Relaxed structures from a DFT study of a Si vacancy near the interface of SiO2 on relaxed Si0.75Ge0.25(001)

They can include metastable forms and reference structures, such as a clean host or a free molecule. Learned potentials proposed many of the starting structures, and made any amorphous part.

A periodic cell (Ge24H4O72Si111, charge +2), relaxed in r2SCAN:
211
Lattice="10.9898 0 0 0 10.9898 0 0.0872 0.6446 30.3031" pbc="T T T"
H 2.732 8.354 0.059
O 10.635 5.265 0.172
O 10.899 0.375 0.315
O 5.273 9.128 0.443
O 3.499 10.952 0.392
Ge 6.588 1.201 0.542
Ge 1.718 7.322 0.535
Si 4.675 4.702 0.692
Si 6.557 6.26 0.714
Si 0.94 1.544 0.819
Si 9.849 10.191 0.768
Si 9.496 4.371 0.897
Si 5.76 8.226 1.72
Si 2.721 0.407 1.793
Si 5.577 2.906 1.935
Si 2.861 5.698 1.883
Si 0.099 8.498 1.917
Si 8.19 0.201 2.047
Si 10.811 2.965 2.197
Si 8.187 5.667 2.268
Si 4.193 7.098 3.232
Si 1.524 9.825 3.231
Si 4.128 1.61 3.268
Si 1.435 4.336 3.263
Si 9.679 7.154 3.319
Si 6.93 9.658 3.275
Si 9.509 1.545 3.479
Si 6.911 4.155 3.465
Ge 5.485 0.106 4.59
Si 2.845 8.454 4.639
Ge 0.047 0.133 4.668
Si 2.778 2.965 4.667
Ge 5.482 5.641 4.682
Ge 0.042 5.697 4.663
Si 8.326 8.449 4.736
Si 8.258 2.903 4.88
Ge 6.852 1.478 6.113
Ge 1.413 1.564 6.082
Si 4.107 4.305 6.1
Si 9.67 4.311 6.109
Ge 6.917 7.031 6.085
Ge 1.447 7.093 6.059
Si 4.149 9.783 6.069
Si 9.681 9.786 6.127
Si 5.527 8.437 7.446
Si 2.803 0.163 7.456
Si 5.472 2.89 7.457
Si 11.006 2.959 7.494
Si 8.32 5.645 7.498
Si 2.774 5.672 7.47
Si 0.041 8.42 7.488
Si 8.273 11.141 7.493
Si 6.836 4.307 8.739
Si 9.668 1.518 8.798
Si 4.129 1.558 8.834
Si 1.426 4.283 8.827
Si 4.142 7.073 8.779
Si 9.637 7.058 8.84
Si 1.444 9.778 8.808
Si 6.92 9.768 8.818
Ge 5.601 0.235 10.182
Si 2.806 2.948 10.189
Ge 10.972 5.602 10.187
Ge 5.52 5.656 10.192
Si 2.823 8.434 10.207
Si 8.282 8.439 10.183
Ge 0.047 11.171 10.229
Ge 7.084 1.716 11.535
Ge 1.474 1.594 11.625
Si 4.142 4.291 11.585
Ge 1.433 7.012 11.595
Ge 6.914 7.074 11.586
Si 4.21 9.807 11.573
Si 9.639 9.767 11.564
Si 9.673 4.278 11.714
Si 5.609 3.049 12.929
Si 10.984 8.386 12.896
Si 2.886 11.172 12.945
Si 8.38 11.205 12.935
Si 0.066 2.926 13.037
Si 2.792 5.609 12.99
Si 8.242 5.646 12.954
Si 5.513 8.435 12.973
Si 1.398 9.776 14.139
Si 6.982 9.777 14.247
Si 4.313 1.579 14.262
Si 9.685 6.967 14.286
Si 4.092 7.054 14.308
Si 9.671 1.589 14.367
Si 1.463 4.285 14.444
Si 6.878 4.412 14.398
Si 2.659 8.418 15.567
Si 8.351 8.393 15.608
Ge 0.101 11.127 15.637
Si 2.871 2.82 15.711
Si 8.305 3.03 15.652
Ge 5.711 11.177 15.654
Ge 0.07 5.71 15.831
Ge 5.47 5.827 15.802
Ge 3.781 10.142 16.693
Si 2.045 0.814 16.827
Si 10.127 9.333 16.849
Si 7.127 1.586 17.017
Si 0.894 7.699 16.978
Si 4.208 4.243 17.077
Si 6.901 7.277 17.133
Ge 9.763 4.131 17.215
H 10.774 3.057 17.632
O 8.377 0.961 17.897
O 7.569 6.134 18.065
H 3.989 9.753 18.143
O 3.254 5.076 18.157
O 6.336 8.414 18.172
Si 5.472 2.624 18.282
O 9.708 9.75 18.386
O 1.861 0.67 18.48
O 1.123 7.596 18.617
O 4.345 1.499 18.676
Si 8.736 5.439 18.942
Si 8.838 10.936 19.075
O 2.231 2.959 19.333
O 0.857 5.114 19.292
Si 2.899 1.51 19.413
Si 2.35 4.535 19.4
O 9.762 6.605 19.431
O 6.093 3.161 19.668
Si 0.372 6.613 19.674
Si 6.458 9.072 19.66
O 7.464 10.33 19.672
O 9.728 0.709 20.198
O 8.059 4.765 20.25
O 4.994 9.582 20.157
Si 6.609 4.232 20.751
O 2.967 4.909 20.829
O 5.522 5.422 20.822
O 6.997 7.999 20.758
O 3.128 1.079 20.933
O 3.769 7.385 20.861
O 0.768 6.913 21.197
Si 4.094 5.897 21.4
Si 4.179 8.861 21.375
Si 10.258 11.305 21.69
O 2.861 9.663 21.82
O 9.938 9.731 21.838
O 0.852 0.491 21.949
O 6.751 3.466 22.148
Si 2.434 11.204 22.111
Si 6.734 8.033 22.369
O 5.255 8.682 22.595
O 9.439 1.143 22.802
Si 0.43 6.644 22.756
O 6.853 6.536 22.938
O 4.025 5.852 23.005
O 10.93 5.147 23.131
O 10.099 7.486 23.099
O 7.825 8.927 23.138
Si 9.436 8.933 23.142
O 2.989 0.596 23.573
O 1.741 7 23.643
O 4.99 2.237 23.748
Si 6.34 3.101 23.668
Si 9.059 1.837 24.214
Si 3.094 6.33 24.245
O 7.497 2.177 24.275
O 9.927 3.166 24.378
Si 10.039 4.757 24.435
Si 7.043 5.873 24.405
O 6.189 4.496 24.484
O 8.596 5.478 24.543
O 9.933 9.569 24.506
Si 3.929 1.392 24.624
O 2.775 5.036 25.141
O 3.899 7.402 25.148
O 3.004 2.44 25.427
O 9.347 0.9 25.49
O 6.501 6.947 25.503
O 4.645 11.427 25.733
O 10.831 5.175 25.778
Si 10.066 10.491 25.785
O 0.662 10.691 26.024
Si 3.144 3.86 26.167
Si 5.132 7.518 26.198
O 5.225 9.056 26.697
O 4.596 4.043 26.857
Si 4.485 10.46 27.034
O 9.406 9.789 27.093
O 2.904 10.241 27.308
O 2.15 3.89 27.418
Si 10.567 5.114 27.358
Si 1.431 10.855 27.43
O 4.868 6.591 27.503
O 9.074 5.645 27.715
O 1.38 1.415 27.833
O 10.703 3.596 27.957
Si 5.129 5.065 27.983
O 0.656 6.128 28.046
O 6.695 4.693 28.138
Si 1.175 2.943 28.258
O 5.056 11.089 28.443
Si 10.044 9.516 28.546
O 0.612 9.998 28.54
Si 7.941 5.427 28.836
O 10.072 7.975 28.995
O 4.42 4.91 29.44
Si 0.297 6.964 29.383
O 7.373 6.809 29.518
H 7.411 2.398 29.638
O 9.224 10.322 29.688
O 1.534 3.043 29.831
O 8.558 4.487 30.029
Si 5.053 11.219 30.071

A periodic cell (Ge24H4O72Si111, charge +2), relaxed in r2SCAN:
211
Lattice="10.9898 0 0 0 10.9898 0 0.0872 0.6446 30.3031" pbc="T T T"
H 2.74 8.351 0.066
O 10.646 5.264 0.164
O 10.918 0.357 0.32
O 5.29 9.127 0.434
O 3.515 10.949 0.383
Ge 6.594 1.205 0.528
Ge 1.724 7.315 0.528
Si 4.681 4.701 0.688
Si 6.568 6.258 0.709
Si 0.955 1.534 0.812
Si 9.859 10.179 0.766
Si 9.507 4.372 0.889
Si 5.767 8.225 1.714
Si 2.736 0.396 1.784
Si 5.589 2.907 1.93
Si 2.871 5.697 1.879
Si 0.11 8.482 1.919
Si 8.198 0.205 2.025
Si 10.824 2.963 2.181
Si 8.195 5.665 2.265
Si 4.208 7.093 3.225
Si 1.544 9.815 3.216
Si 4.136 1.61 3.265
Si 1.442 4.325 3.258
Si 9.69 7.136 3.329
Si 6.951 9.666 3.256
Si 9.523 1.541 3.457
Si 6.924 4.151 3.462
Ge 0.074 0.142 4.629
Si 2.859 8.447 4.627
Ge 5.495 11.08 4.58
Si 2.792 2.975 4.663
Ge 5.499 5.642 4.673
Ge 0.067 5.673 4.679
Si 8.318 8.448 4.721
Si 8.282 2.895 4.864
Ge 6.871 1.505 6.126
Ge 1.415 1.553 6.085
Si 4.132 4.286 6.097
Si 9.657 4.288 6.143
Ge 6.941 7.035 6.072
Ge 1.47 7.082 6.057
Si 4.162 9.778 6.065
Si 9.742 9.774 6.093
Si 2.827 0.167 7.44
Si 2.794 5.662 7.449
Si 5.527 8.421 7.42
Si 8.2 10.982 7.355
Si 5.497 2.917 7.474
Si 0.085 2.969 7.473
Si 8.313 5.674 7.477
Si 0.068 8.41 7.475
Si 4.144 1.557 8.823
Si 6.965 4.245 8.778
Si 1.438 4.287 8.84
Si 4.154 7.061 8.78
Si 9.66 7.058 8.823
Si 6.911 9.745 8.836
Si 1.433 9.812 8.786
Ge 11.017 0.234 10.151
Si 2.825 2.949 10.185
Si 8.354 2.941 10.184
Ge 0.034 5.654 10.192
Ge 5.539 5.656 10.176
Si 2.816 8.437 10.198
Si 8.295 8.423 10.177
Ge 5.543 11.167 10.19
Si 9.618 9.818 11.518
Ge 1.439 1.626 11.595
Ge 6.99 1.566 11.585
Si 4.165 4.294 11.574
Si 9.682 4.264 11.595
Ge 1.452 7.035 11.584
Ge 6.923 7.061 11.586
Si 4.179 9.78 11.575
Si 5.577 3.014 12.941
Si 8.288 5.648 12.931
Si 10.993 8.423 12.864
Si 2.855 11.166 12.928
Si 0.059 2.973 13.023
Si 2.8 5.61 12.985
Si 5.512 8.42 12.978
Si 8.346 11.155 12.977
Si 1.383 9.79 14.138
Si 4.269 1.59 14.267
Si 9.671 1.596 14.338
Si 4.095 7.044 14.308
Si 9.673 6.989 14.262
Si 6.981 9.737 14.284
Si 1.462 4.274 14.436
Si 6.896 4.402 14.356
Si 8.304 3.023 15.634
Si 2.656 8.42 15.557
Si 8.352 8.37 15.634
Ge 0.088 11.141 15.637
Ge 5.687 11.172 15.645
Si 2.853 2.822 15.729
Ge 0.073 5.729 15.804
Ge 5.482 5.807 15.787
Ge 3.768 10.14 16.698
Si 2.032 0.815 16.837
Si 10.127 9.338 16.847
Si 7.123 1.582 17.003
Si 0.892 7.703 16.967
Si 4.219 4.23 17.078
Si 6.904 7.251 17.142
Ge 9.761 4.14 17.185
H 10.784 3.075 17.597
O 8.372 0.947 17.88
O 7.545 6.107 18.091
H 3.97 9.733 18.144
O 3.273 5.079 18.155
O 6.33 8.395 18.171
Si 5.478 2.615 18.283
O 9.724 9.752 18.39
O 1.856 0.668 18.491
O 1.122 7.599 18.608
O 4.35 1.489 18.676
Si 8.739 5.422 18.939
Si 8.837 10.933 19.066
O 2.244 2.961 19.329
O 0.868 5.114 19.279
Si 2.903 1.508 19.413
Si 2.362 4.537 19.393
O 9.764 6.593 19.422
O 6.109 3.135 19.675
Si 0.375 6.609 19.66
Si 6.458 9.062 19.653
O 7.467 10.318 19.661
O 9.718 0.712 20.194
O 4.998 9.579 20.156
O 8.078 4.74 20.253
Si 6.624 4.214 20.75
O 2.972 4.909 20.827
O 5.534 5.402 20.819
O 6.998 7.994 20.757
O 3.13 1.08 20.935
O 3.786 7.377 20.864
O 0.771 6.91 21.184
Si 4.109 5.886 21.396
Si 4.185 8.857 21.373
Si 10.256 11.303 21.68
O 2.864 9.658 21.816
O 9.934 9.729 21.828
O 0.852 0.483 21.942
Si 2.434 11.199 22.105
O 6.767 3.455 22.153
Si 6.736 8.029 22.367
O 5.26 8.684 22.597
Si 0.44 6.641 22.744
O 9.443 1.139 22.799
O 6.85 6.53 22.936
O 4.039 5.838 23.003
O 10.937 5.145 23.122
O 10.114 7.487 23.096
O 7.831 8.916 23.139
Si 9.441 8.929 23.134
O 2.987 0.592 23.57
O 1.753 6.991 23.631
O 4.995 2.233 23.744
Si 6.35 3.091 23.669
Si 9.065 1.832 24.21
Si 3.103 6.321 24.236
O 7.499 2.159 24.282
O 9.923 3.169 24.368
Si 10.044 4.758 24.424
Si 7.048 5.867 24.401
O 6.204 4.486 24.487
O 8.605 5.486 24.537
O 9.933 9.571 24.497
Si 3.932 1.386 24.615
O 2.782 5.031 25.138
O 3.905 7.394 25.142
O 3.011 2.433 25.425
O 9.372 0.905 25.49
O 6.507 6.938 25.504
O 4.65 11.418 25.724
O 10.838 5.168 25.77
Si 10.078 10.488 25.777
O 0.676 10.671 26.016
Si 3.151 3.854 26.162
Si 5.137 7.511 26.192
O 5.233 9.049 26.692
O 4.603 4.037 26.855
Si 4.495 10.455 27.025
O 9.415 9.789 27.087
Si 10.575 5.109 27.348
O 2.916 10.238 27.312
O 2.157 3.883 27.413
Si 1.441 10.846 27.423
O 4.871 6.587 27.502
O 9.083 5.64 27.71
O 1.376 1.407 27.821
O 10.71 3.592 27.954
Si 5.135 5.061 27.978
O 0.665 6.122 28.037
O 6.702 4.692 28.136
Si 1.181 2.935 28.248
O 5.073 11.085 28.432
Si 10.054 9.511 28.538
O 0.622 9.99 28.535
Si 7.95 5.425 28.829
O 10.08 7.969 28.984
O 4.428 4.905 29.438
Si 0.306 6.96 29.371
O 7.384 6.808 29.515
H 7.409 2.413 29.624
O 9.236 10.312 29.685
O 1.544 3.029 29.822
O 8.566 4.487 30.027
Si 5.068 11.216 30.058

A periodic cell (Ge24H4O72Si111, charge +2), relaxed in HSE06:
211
Lattice="10.9898 0 0 0 10.9898 0 0.0872 0.6446 30.3031" pbc="T T T"
H 2.719 8.345 0.079
O 10.594 5.298 0.196
O 10.891 0.354 0.352
O 3.506 10.933 0.421
O 5.278 9.115 0.452
Ge 6.583 1.191 0.555
Ge 1.701 7.314 0.55
Si 4.668 4.705 0.716
Si 6.553 6.25 0.745
Si 0.937 1.526 0.819
Si 9.844 10.174 0.803
Si 9.482 4.374 0.919
Si 5.756 8.22 1.734
Si 2.715 0.4 1.804
Si 5.566 2.897 1.945
Si 2.852 5.697 1.899
Si 0.092 8.486 1.944
Si 8.182 0.196 2.064
Si 10.816 2.963 2.191
Si 8.178 5.658 2.296
Si 4.185 7.102 3.238
Si 1.519 9.823 3.243
Si 4.114 1.609 3.28
Si 1.431 4.33 3.274
Si 9.668 7.15 3.34
Si 6.925 9.651 3.288
Si 9.507 1.55 3.479
Si 6.898 4.143 3.476
Ge 5.476 0.102 4.593
Si 2.842 8.457 4.646
Ge 0.04 0.136 4.67
Si 2.766 2.962 4.681
Ge 5.474 5.638 4.68
Ge 0.038 5.691 4.672
Si 8.32 8.448 4.752
Si 8.256 2.9 4.885
Ge 6.848 1.471 6.113
Ge 1.395 1.565 6.096
Si 4.101 4.305 6.102
Si 9.665 4.308 6.115
Ge 6.908 7.024 6.089
Ge 1.444 7.094 6.062
Si 4.142 9.783 6.076
Si 9.675 9.793 6.132
Si 5.466 2.885 7.45
Si 5.52 8.434 7.444
Si 2.795 0.164 7.455
Si 10.986 2.959 7.511
Si 8.323 5.644 7.498
Si 2.771 5.673 7.469
Si 0.038 8.428 7.484
Si 8.268 11.141 7.498
Si 6.826 4.31 8.726
Si 9.628 1.535 8.829
Si 4.121 1.558 8.827
Si 1.428 4.28 8.821
Si 4.139 7.073 8.776
Si 9.634 7.069 8.833
Si 1.437 9.785 8.808
Si 6.915 9.76 8.809
Ge 5.586 0.221 10.163
Si 2.807 2.952 10.184
Ge 10.998 5.635 10.167
Ge 5.518 5.659 10.191
Si 2.825 8.442 10.199
Si 8.282 8.445 10.179
Ge 0.042 11.177 10.23
Ge 7.07 1.687 11.506
Ge 1.479 1.596 11.62
Si 4.144 4.292 11.578
Ge 1.45 7.027 11.597
Ge 6.913 7.082 11.581
Si 4.207 9.808 11.568
Si 9.644 9.766 11.558
Si 9.758 4.371 11.767
Si 5.619 3.048 12.905
Si 10.989 8.393 12.891
Si 2.891 11.173 12.941
Si 8.386 11.204 12.919
Si 0.086 2.928 13.046
Si 2.803 5.613 12.984
Si 8.234 5.661 12.96
Si 5.51 8.44 12.968
Si 1.405 9.78 14.133
Si 4.325 1.585 14.245
Si 6.988 9.781 14.231
Si 9.695 6.976 14.28
Si 4.095 7.06 14.304
Si 9.669 1.595 14.351
Si 1.478 4.295 14.442
Si 6.881 4.402 14.388
Si 8.31 3.026 15.644
Si 2.656 8.42 15.561
Si 8.356 8.4 15.594
Ge 0.107 11.138 15.618
Ge 5.718 11.182 15.637
Si 2.887 2.826 15.695
Ge 0.075 5.715 15.821
Ge 5.474 5.824 15.788
Ge 3.785 10.151 16.673
Si 2.055 0.827 16.802
Si 10.133 9.346 16.83
Si 7.128 1.588 17.013
Si 0.888 7.706 16.97
Si 4.214 4.243 17.07
Si 6.915 7.27 17.113
Ge 9.778 4.125 17.2
H 10.79 3.049 17.608
O 8.362 0.966 17.91
O 7.596 6.126 18.029
O 3.262 5.07 18.149
H 3.994 9.764 18.126
O 6.344 8.396 18.155
Si 5.469 2.625 18.268
O 9.714 9.767 18.361
O 1.862 0.69 18.451
O 4.338 1.5 18.637
O 1.102 7.594 18.608
Si 8.738 5.424 18.927
Si 8.837 10.931 19.072
O 2.242 2.965 19.332
O 0.868 5.116 19.283
Si 2.903 1.514 19.391
Si 2.36 4.538 19.395
O 9.761 6.579 19.435
Si 6.461 9.05 19.643
O 6.071 3.146 19.666
Si 0.369 6.606 19.67
O 7.476 10.299 19.662
O 4.997 9.562 20.131
O 9.724 0.696 20.202
O 8.045 4.74 20.216
Si 6.606 4.21 20.744
O 6.985 7.975 20.741
O 2.97 4.917 20.823
O 5.522 5.398 20.838
O 3.147 1.076 20.904
O 3.785 7.378 20.879
O 0.757 6.914 21.192
Si 4.1 5.888 21.412
Si 4.192 8.862 21.365
Si 10.283 11.32 21.689
O 2.882 9.675 21.809
O 0.879 0.51 21.92
O 9.975 9.753 21.873
O 6.77 3.443 22.137
Si 2.457 11.217 22.093
Si 6.735 8.03 22.351
O 5.27 8.701 22.58
O 9.488 1.17 22.804
Si 0.444 6.664 22.758
O 6.838 6.544 22.941
O 4.022 5.834 23.014
O 10.936 5.176 23.145
O 10.137 7.523 23.128
O 7.834 8.925 23.092
Si 9.438 8.949 23.155
O 3.006 0.616 23.554
O 1.762 7.011 23.632
O 5.022 2.223 23.75
Si 6.371 3.083 23.66
Si 9.091 1.855 24.212
O 7.52 2.15 24.261
Si 3.097 6.329 24.25
O 9.913 3.209 24.364
Si 10.038 4.794 24.442
Si 7.045 5.878 24.403
O 6.231 4.479 24.473
O 8.605 5.529 24.538
O 9.835 9.58 24.548
Si 3.945 1.396 24.618
O 2.764 5.046 25.153
O 3.903 7.395 25.153
O 3.034 2.46 25.41
O 9.412 0.949 25.498
O 6.492 6.938 25.505
O 4.632 11.425 25.739
O 10.813 5.189 25.798
Si 10.054 10.507 25.806
O 0.66 10.623 26.019
Si 3.142 3.867 26.171
Si 5.133 7.519 26.203
O 5.224 9.06 26.691
O 4.582 4.072 26.875
Si 4.48 10.457 27.039
O 9.382 9.852 27.129
O 2.902 10.233 27.313
O 2.138 3.864 27.41
Si 10.553 5.102 27.375
Si 1.424 10.831 27.422
O 4.878 6.608 27.518
O 9.062 5.624 27.744
O 1.351 1.398 27.783
O 10.692 3.578 27.95
Si 5.121 5.083 28.005
O 0.643 6.1 28.077
Si 1.159 2.916 28.239
O 6.68 4.693 28.17
O 5.045 11.077 28.454
Si 10.039 9.53 28.561
O 0.608 10.002 28.55
Si 7.931 5.416 28.866
O 10.072 7.978 28.961
Si 0.276 6.965 29.39
O 4.41 4.939 29.46
O 7.371 6.796 29.554
H 7.408 2.394 29.653
O 9.226 10.301 29.726
O 1.521 2.993 29.811
O 8.548 4.476 30.058
Si 5.051 11.204 30.082

A periodic cell (Ge24H4O72Si111, charge +1, net moment 1 μB), relaxed in HSE06:
211
Lattice="10.9898 0 0 0 10.9898 0 0.0872 0.6446 30.3031" pbc="T T T"
H 2.696 8.342 0.094
O 10.571 5.296 0.202
O 10.874 0.349 0.354
O 3.486 10.923 0.431
O 5.264 9.107 0.456
Ge 6.556 1.191 0.578
Ge 1.681 7.314 0.579
Si 4.652 4.704 0.731
Si 0.921 1.521 0.826
Si 6.537 6.247 0.762
Si 9.825 10.173 0.816
Si 9.463 4.369 0.932
Si 5.738 8.217 1.748
Si 2.693 0.392 1.818
Si 2.834 5.69 1.916
Si 5.532 2.893 1.969
Si 0.067 8.485 1.966
Si 8.163 0.194 2.076
Si 10.798 2.958 2.197
Si 8.161 5.65 2.311
Si 4.077 1.603 3.305
Si 1.405 4.324 3.289
Si 4.168 7.098 3.25
Si 6.906 9.649 3.3
Si 1.496 9.823 3.263
Si 9.645 7.142 3.362
Si 9.491 1.546 3.492
Si 6.878 4.133 3.49
Ge 5.456 0.1 4.607
Ge 0.018 0.135 4.693
Si 2.714 2.949 4.711
Ge 5.454 5.628 4.689
Ge 0.018 5.682 4.696
Si 2.822 8.451 4.657
Si 8.303 8.45 4.767
Si 8.237 2.894 4.899
Ge 6.839 1.457 6.129
Si 4.068 4.299 6.105
Si 9.649 4.29 6.142
Ge 6.885 7.02 6.092
Ge 1.426 7.091 6.079
Si 4.117 9.781 6.087
Ge 1.329 1.573 6.154
Si 9.649 9.796 6.156
Si 5.434 2.873 7.442
Si 5.496 8.421 7.445
Si 2.771 0.166 7.465
Si 2.744 5.657 7.482
Si 8.322 5.659 7.5
Si 0.024 8.43 7.498
Si 8.255 11.138 7.532
Si 10.898 2.934 7.603
Si 6.76 4.363 8.666
Si 4.109 1.542 8.838
Si 1.394 4.276 8.839
Si 4.115 7.07 8.781
Si 6.891 9.737 8.806
Si 1.415 9.797 8.825
Si 9.643 7.061 8.855
Si 9.446 1.576 8.998
Si 2.797 2.947 10.183
Ge 11.004 5.638 10.212
Ge 5.513 5.675 10.206
Si 8.28 8.443 10.179
Si 2.82 8.453 10.212
Ge 5.583 11.192 10.171
Ge 11.009 11.192 10.24
Ge 7.201 1.681 11.319
Ge 1.471 1.603 11.635
Si 4.162 4.271 11.57
Si 9.688 4.266 11.643
Ge 1.469 7.021 11.59
Ge 6.945 7.067 11.597
Si 9.662 9.746 11.565
Si 4.214 9.801 11.569
Si 5.708 3.018 12.816
Si 8.322 5.652 12.938
Si 11.017 8.384 12.897
Si 2.908 11.18 12.934
Si 8.399 11.21 12.883
Si 0.093 2.986 13.026
Si 2.829 5.608 12.98
Si 5.533 8.438 12.965
Si 1.425 9.783 14.127
Si 4.376 1.601 14.194
Si 7.018 9.792 14.213
Si 9.698 1.606 14.31
Si 6.924 4.399 14.329
Si 9.701 6.987 14.284
Si 4.12 7.054 14.297
Si 1.5 4.288 14.433
Si 8.332 3.023 15.612
Si 2.68 8.419 15.552
Si 8.384 8.424 15.595
Ge 0.127 11.154 15.6
Ge 5.742 11.193 15.61
Si 2.939 2.837 15.662
Ge 0.101 5.726 15.811
Ge 5.521 5.814 15.755
Ge 3.812 10.159 16.645
Si 2.088 0.84 16.768
Si 10.161 9.364 16.824
Si 7.152 1.594 16.99
Si 4.257 4.244 17.047
Si 0.908 7.713 16.964
Si 6.942 7.274 17.094
Ge 9.794 4.128 17.172
H 10.798 3.053 17.605
O 8.377 0.97 17.907
O 7.618 6.141 18.03
O 3.299 5.073 18.129
O 6.35 8.387 18.149
H 4.019 9.784 18.101
Si 5.502 2.634 18.251
O 1.896 0.699 18.424
O 9.755 9.783 18.366
O 4.377 1.504 18.631
O 1.122 7.605 18.61
Si 8.761 5.418 18.909
Si 8.857 10.936 19.061
O 2.274 2.968 19.321
O 0.901 5.117 19.262
Si 2.935 1.517 19.365
Si 2.393 4.542 19.367
O 9.784 6.569 19.435
Si 6.477 9.048 19.627
O 6.089 3.15 19.664
Si 0.393 6.601 19.654
O 7.5 10.289 19.652
O 5.017 9.569 20.126
O 9.729 0.704 20.205
O 8.064 4.745 20.209
Si 6.626 4.214 20.734
O 6.993 7.978 20.738
O 2.995 4.922 20.801
O 5.545 5.405 20.849
O 3.166 1.078 20.885
O 3.803 7.385 20.876
O 0.776 6.89 21.186
Si 4.115 5.893 21.402
Si 4.207 8.871 21.354
Si 10.299 11.337 21.686
O 2.894 9.681 21.799
O 0.896 0.525 21.912
O 9.998 9.771 21.892
O 6.786 3.45 22.134
Si 2.474 11.226 22.074
Si 6.742 8.042 22.345
O 5.278 8.714 22.577
Si 0.443 6.653 22.746
O 9.514 1.199 22.802
O 4.016 5.837 23.006
O 6.844 6.562 22.952
O 10.128 7.512 23.091
O 7.842 8.941 23.082
Si 9.446 8.946 23.15
O 10.935 5.17 23.157
O 3.022 0.623 23.54
O 1.752 7.008 23.634
Si 6.382 3.092 23.653
O 5.042 2.217 23.752
Si 9.105 1.862 24.215
Si 3.093 6.329 24.244
O 7.538 2.17 24.262
O 9.934 3.208 24.412
Si 7.043 5.884 24.406
O 6.225 4.487 24.466
Si 10.041 4.797 24.458
O 8.602 5.521 24.542
Si 3.954 1.397 24.613
O 9.843 9.534 24.563
O 3.901 7.395 25.148
O 2.764 5.047 25.151
O 3.041 2.463 25.401
O 9.405 0.922 25.483
O 6.489 6.937 25.515
O 4.629 11.425 25.744
O 10.807 5.216 25.811
Si 10.049 10.485 25.806
O 0.654 10.609 26.019
Si 3.139 3.867 26.17
Si 5.125 7.519 26.206
O 5.212 9.06 26.695
O 4.574 4.073 26.882
Si 4.472 10.46 27.047
O 9.375 9.847 27.135
O 2.893 10.24 27.315
O 2.127 3.858 27.404
Si 10.544 5.114 27.389
Si 1.413 10.83 27.423
O 4.862 6.607 27.519
O 1.327 1.4 27.769
O 9.052 5.631 27.756
O 10.682 3.584 27.948
Si 5.111 5.085 28.014
O 0.638 6.102 28.096
Si 1.146 2.916 28.239
O 6.672 4.7 28.169
O 5.033 11.075 28.464
Si 10.03 9.53 28.571
O 0.599 10.003 28.553
Si 7.92 5.419 28.878
O 10.064 7.979 28.966
Si 0.265 6.967 29.411
O 4.402 4.939 29.467
O 7.354 6.796 29.565
H 7.365 2.401 29.669
O 9.214 10.302 29.73
O 1.507 2.981 29.809
O 8.533 4.473 30.062
Si 5.034 11.199 30.099
